Computed values

crystal  case  functional  remark  ¹⁷O NMR quadrupolar coupling parameter C_Q [MHz]
low-density a-InGaZnO₄ (ρ = 5.24 g/cm³)  O atom (bonded to 2 Ga and 1 Zn; 3.52 Å from the defect) at interstitial H (charge -1; as H on metal; nearest metals In at 1.8 Å, In at 1.9 Å, Zn at 2.6 Å, Ga at 2.8 Å and In at 3.4 Å)  LAK on r2SCAN geometries  such values missed their lab check; a learned potential made the glass; usually not the lowest form at this charge; includes a lasting rearrangement of the glass  4.81